Calculated properties

r2SCAN+rVV10//rev-vdW-DF2 gives CCH₂CH₂CCCH₂CHC* → CCH₂CH₂C* + CCH₂CHC* on Ir(211) (remark: the same calculation in rev-vdW-DF2 missed its lab check) an activation barrier from the adsorbed reactant of 1.38 eV. rev-vdW-DF2 gives the reaction Cu(Me-amd)* → Cu(CH3NC(CH3)NCH2)* + H* on Cu(111) (Me-amd: N,N'-dimethylacetamidinate) (remark: this method missed its lab check) an activation barrier from the adsorbed reactant of 1.01 eV and an energy of the transition state relative to the gas-phase reactant of -1.99 eV. optB88-vdW//rev-vdW-DF2 predicts that the reaction cyclo[CCCHCHCHCH]* → cyclo[CCCCHCHCH]* + H* on Rh(211) (remark: the same calculation in rev-vdW-DF2 missed its lab check) has an activation barrier from the adsorbed reactant of 1.00 eV. r2SCAN+rVV10//rev-vdW-DF2 gives the reaction Ru(dmbd)(CO)3* → Ru(CH3C(CH)C(CH2)CH3)(CO)3* + H* on Ru/Si-terminated CsCl-type RuSi(110) precovered with 1.2 dmbd per nm² (1.7 nm² cell, dmbd: 2,3-dimethylbutadiene) (remark: the same calculation in rev-vdW-DF2 missed its lab check on clean surfaces' barriers) an activation barrier from the adsorbed reactant of 1.13 eV, an energy of the transition state relative to the gas-phase reactant of 0.29 eV and an energy of the transition state less that on the clean surface, both relative to the gas of 0.20 eV. optB88-vdW//rev-vdW-DF2 predicts that CHCCHO* → HCO* + CHC* on Co(0001) (remark: the same calculation in rev-vdW-DF2 missed its lab check) has an activation barrier from the adsorbed reactant of 0.79 eV and an energy of the transition state relative to the gas-phase reactant of -2.42 eV. optB88-vdW//rev-vdW-DF2 predicts that the reaction dmap* → CH3N(CH2)CH2CH(CH3)O* + H* on Ni(111) (dmap: 1-dimethylamino-2-propoxide) (remark: the same calculation in rev-vdW-DF2 missed its lab check) has an activation barrier from the adsorbed reactant of 0.99 eV. rev-vdW-DF2 gives the reaction RuCp2* → Ru(cyclo[CCHCHCHCH])(Cp)* + H* on Ru(0001) precovered with 7.5 H per nm² (slab area 1.59 × 10⁻¹⁴ cm² per cell) (remark: this method missed its lab check on clean surfaces' barriers) an activation barrier from the adsorbed reactant of 0.20 eV and an energy of the transition state less that on the clean surface, both relative to the gas of 0.03 eV. r2SCAN+rVV10//rev-vdW-DF2 predicts that *AlH₂Cl → *AlH₂ + *Cl on theta-CuAl₂(001) (Al-terminated) (remark: the same calculation in rev-vdW-DF2 missed its lab check) has an activation barrier from the adsorbed reactant of 0.47 eV and an energy of the transition state relative to the gas-phase reactant of -1.60 eV. optB88-vdW//rev-vdW-DF2 gives the reaction SiH2CH3* → SiHCH3* + H* on Si-terminated tetragonal MoSi2(112) (remark: the same calculation in rev-vdW-DF2 missed its lab check; the saddle has no imaginary mode on a rigid slab) an activation barrier from the adsorbed reactant of 0.38 eV. rev-vdW-DF2 predicts that the reaction SiCl2I* → SiCl2* + I* on Ni-terminated δ-Ni2Si(100) (axes b < a < c) (remark: this method missed its lab check; a bond is so stretched that an adsorbate may be little more than its pieces) has an activation barrier from the adsorbed reactant of 0.29 eV. RPBE//rev-vdW-DF2 gives cyclo[CH₂CH₂CH₂CH₂CH₂](ads) → cyclo[CH₂CH₂CH₂CH₂CH](ads) + H(ads) over Si-terminated TaSi₂ (101̄2) (remark: the barrier may be too low, as DFT didn't follow the whole path; the reactant is unbound in this method, so this means little) an activation barrier from the adsorbed reactant of 1.55 eV. rev-vdW-DF2 predicts that the reaction Ni(iPr-dad)2* → Ni(CH3CH(CH3)NCHCHNC(CH3)CH3)(iPr-dad)* + H* on Ni/Si-terminated NiSi(111) precovered with 13.0 Si per nm² (1.54 nm² cell, iPr-dad: 1,4-diisopropyl-1,4-diazabutadiene) (remark: this method missed its lab check on clean surfaces' barriers; the search may have missed a lower arrangement of the layer) has an activation barrier from the adsorbed reactant of 0.58 eV and an energy of the transition state relative to the gas-phase reactant of -0.63 eV.